DFT results

r2SCAN meta-GGA gives Hf-doped Σ9 (221)[1-10] symmetric tilt grain boundary in bcc Mo (Mo substitutional site, 2.3 Å off the boundary plane, 1 solute/0.89 nm²) (remark: this method missed its lab check) an E_seg vs. substitutional solute in bulk Mo (E_seg < 0: segregation favored) of -0.21 eV.